When Pb substituting for Mg in Mg2Sc3Cu (space group P4/mmm) (1 in 8) is calculated with HSE, the density of states within about 0.4 eV of the Fermi energy is 0.566 states/eV per atom.
We ran r²SCAN on Cu2Ag2Pt3 (space group P-1, triclinic) and found that its average volume per atom is 14.8 Å³ per atom.
We ran MACE-MPA-0 (machine-learned potential) on the Ni5Pt3(110) surface (space group P4/mmm, tetragonal) (7.5 Å film) and found that its E_surf is 2.09 J m⁻².
We ran GGA-PBEsol on Hf3NbAl8 (space group Cm) and found that its density of states within about 0.4 eV of the Fermi energy is 0.420 states/eV per atom.
When a thin (110)-oriented layer of Zn2Ni3La (about 12 Å thick (on the ordered crystal's own axes)) is calculated with GGA-PBEsol, the lattice parameter a is 4.957 Å, the b-axis lattice constant is 6.185 Å, the average nearest-neighbor distance ⟨d_NN⟩ is 2.443 Å and the vertical distance between the top and bottom atoms is 10.80 Å.
We ran r²SCAN on a neutral arsenic-site vacancy (V_As) (site 3 of 3) in AuPd3Ca2As4 (space group P-4m2, tetragonal) (40-atom cell) and found that its average outward displacement of the defect's nearest neighbors is -0.444 Å and its maximum host-atom displacement is 1.038 Å.
We ran r²SCAN on Ti substituting for Hf in HfCuSn (space group P4/nmm) (1 in 8) (remark: doubtful: it includes the strain energy of another functional's geometry) and found that its energy of substitution is 0.25 eV.
We ran HSE on a neutral Sn vacancy in RaB2SnO6 (space group R-3) (40-atom cell, from the pure elements) (remark: doubtful: it includes the strain energy of another functional's geometry) and found that its formation energy E_f is 13.10 eV.
When the wolframite NbInO4(001) surface (10.3 Å film) is calculated with GGA-PBEsol, the E_surf is 1.26 J m⁻².
We ran r2SCAN+SOC on the (101) surface of RhPt2 (space group I41/amd) (7.6 Å film) and found that its density of states within about 0.2 eV of the Fermi energy is 1.594 states/eV per atom.
When a neutral Cu vacancy in AgCu2 (space group Fd-3m) (24-atom cell, Ag-rich) is calculated with BEEF-vdW, the formation energy E_f is 0.83 eV.
We ran HISS on BaLi4As2 (space group R-3m, rhombohedral) and found that its theoretical E_gap is 1.48 eV.